Calculated properties

[rVV10] Ta6Te3S (Amm2), -2% uniaxial strain along [010] (remark: without LO-TO splitting): highest zone-center phonon frequency = 284 cm-1
[r²SCAN] Ta6Ni3Pt (Amm2, orthorhombic): volume = 15.6 Å³/atom
[HSE] RbNa2H3 (Immm), +0.75% uniaxial strain along [001]: calculated band gap = 4.05 eV
[r²SCAN] Ti2NbIn (Fm-3m, cubic): volume = 17.9 Å³/atom
[HSE] W4Cr (I4/m): formation energy = 0.25 eV/atom
[GGA-PBEsol] Ta10NbV (C2/m, monoclinic): lowest optical phonon at the zone centre (negative if imaginary) = 80.87 cm⁻¹
[rVV10] HfPt3S6Se2 (P3m1, trigonal) (remark: doubtful: the gap is so narrow that the bands may be inverted): hole mass (harmonic mean over directions) = 1.153 m_e
[rVV10] Ba2BiSbO6 (C2/m), +2% uniaxial strain along [100]: energy relative to the unstrained cell = 2.994 meV/atom, uniaxial stress, positive in tension = 3.030 GPa
[GGA-PBEsol] GeZr2C3 (P3m1, trigonal) (remark: doubtful): mean electronic relative permittivity = 17.58, long-wavelength refractive index (mean over directions) = 4.192
[r2SCAN+rVV10] Mg2CoZn2In (C2/m): volume = 16.4 Å³/atom
[rev-vdW-DF2] TiFe2Co2Au (Imm2, orthorhombic) (remark: doubtful): net magnetic moment = 1.06 μB/atom
[HSE] Mg2AuGaSe4 (I-42m, tetragonal): lowest optical phonon at the zone centre (negative if imaginary) = 15.34 cm⁻¹
[GGA-PBEsol] ZnScGaS3Te (P1, triclinic): bulk modulus = 25 GPa
[GGA-PBEsol] Li3SO4F (P-43m, cubic): mean electron effective mass = 0.70 m_e
[PET-OMAD-S+D3(BJ) (machine-learned potential)] In4GaAlAs6 (P3m1, trigonal) (remark: without LO-TO splitting): highest zone-center phonon frequency = 355 cm-1
[GGA-PBEsol] CsGeSbI6 (P312), at 4 GPa (remark: without LO-TO splitting): highest zone-center phonon frequency = 184 cm-1
[DFT-LDA] titanium dioxide(B), uniaxial strain ∥ [010]: -0.5%: calculated smallest direct gap = 2.914 eV; vs expt.: unstrained TiO2 (anatase, I41/amd): smallest direct gap = 3.5 eV
[GGA-PBEsol] AlBP2 (R3m, rhombohedral), +2% [0001] uniaxial strain, lateral dimensions fixed: energy relative to the unstrained cell = 5.363 meV/atom, uniaxial stress, positive in tension = 5.373 GPa
[HSE] In2GaTe2Se (P-3m1, trigonal), (11-20) in-plane biaxial strain of -1.5%: energy relative to the unstrained cell = 0.901 meV/atom, mean in-plane stress, positive in tension = -0.445 GPa
[r²SCAN] Ga3NPSb (P3m1, trigonal), at a pressure of 4 GPa: change in volume = -4.493 %
[r²SCAN] HfSe2 (hafnium diselenide) (Pbca, orthorhombic): volume = 22.7 Å³/atom
[r²SCAN] AuCuGa4 (P4/mmm, tetragonal): density of states within about 0.2 eV of the Fermi level = 0.279 states/eV per atom, Drude plasma energy (mean over directions) = 7.315 eV, Drude plasma energy (in the basal plane) = 7.614 eV, Drude plasma energy (along c) = 6.676 eV, resistivity times mean free path, ρλ (mean over directions) = 10.85 10⁻¹⁶ Ω m², resistivity times mean free path, ρλ (in the basal plane) = 10.23 10⁻¹⁶ Ω m²
[vdW-DF-cx] Sc2AuAg (P4/mmm, tetragonal) (remark: doubtful: it includes the strain energy of another functional's geometry): formation energy = -0.60 eV/atom
[GGA-PBEsol] Hf2Ti2Al3 (P6/mmm): bulk modulus = 122 GPa
[GW (G0W0@HSE06)] ScGaF6 (Fm-3m, cubic), at the lattice parameters of ScAlF6: calculated smallest direct gap = 11.97 eV
[GGA-PBEsol] Mg4Se3Te (Cm): mean electron effective mass = 0.19 m_e
[r2SCAN-L] LaAuInGe2 (I-4m2, tetragonal): density of states within about 0.2 eV of the Fermi level = 0.367 states/eV per atom
[HSE] InAsO4 (indium arsenate) (Cmmm, orthorhombic): volume = 10.9 Å³/atom
[DFT-LDA] BaZn2 (P6/mmm): volume = 24.9 Å³/atom
[HISS] Ba4SeTe3 (Cmmm), on the lattice of Pb4SeTe3: calculated smallest direct gap = 1.857 eV
[MACE-MPA-0 (machine-learned potential)] AgBO2 (silver metaborate) (Cc, monoclinic) (remark: doubtful: it relaxed to a cell whose proportions differ from the given one's by over 8%): formation energy = -1.67 eV/atom
[DFT-LDA] NaLiMgSe2 (I-4m2, tetragonal): formation energy = -1.14 eV/atom